Computed values

α-O (C2/m), at 3 GPa; MN15-L; net spin moment 1.0 μB per atom
tetragonal CuAgCoBr$_{4}$ (I$\bar{4}$), +1.5% uniaxial strain along [110]; LDA; net spin moment 0.4 μB per atom
tetragonal TiFe$_{4}$S$_{4}$ (I4/m); PBEsol; net spin moment 0.5 μB per atom
B2 ZnMn (Pm-3m), on the lattice of TaMn; r2SCAN; net spin moment 1.9 μB per atom